Computed values

At the r²SCAN+rVV10 with PBEsol's Born charges and ε∞ level, KTaO3 crystallized in a perovskite lattice ((001) film at +2% biaxial strain, space group Amm2, pseudocubic axes a ≤ b, single domain at 0 K and fixed strain) (remark: this method missed its lab check; the cell is polar, so this may be a frozen ferroelectric's response; the soft mode is very sensitive to the pseudopotentials) shows a minimum principal static relative permittivity of 33.1, a median eigenvalue of the static permittivity tensor εs of 47.2 and an ε_static (largest eigenvalue) of 49.9.
At the PBEsol level, rutile TiO2 with 1 Bi for Ti and 1 interstitial H in 8 formula units (lowest arrangement found, stress-free, space group P1, the ideal rutile cell's axes a ≤ b, single domain at 0 K and fixed strain) (remark: the same calculation in r2SCAN+rVV10 missed its lab check; the cell is polar, so this may be a frozen ferroelectric's response; undoped rutile TiO2 comes out much too soft) shows a minimum principal static relative permittivity of 26.6, a median eigenvalue of the static permittivity tensor εs of 66.6 and an ε_static (largest eigenvalue) of 77.8.